1. 4H-SiC in P63mc, Sc on Si's site next to vanadium (V, which isn't a vacancy) on Si's site, 4H polytype, charge +1, spin 1/2, on the quasi-cubic site of Si and the quasi-cubic site of Si, about C1 symmetry, nucleus: C with 3 Si at 1.86 to 1.88 Å and 1 Sc at 2.17 Å, with the most spin: DD-PBE0 on HSE06 geometries isotropic ¹³C hyperfine coupling constant 48.5 MHz, anisotropic ¹³C HFC A_aniso (A∥ = A_iso + 2A_aniso) 48.1 MHz, integrated spin magnetization in the atom's Voronoi volume 0.504 electrons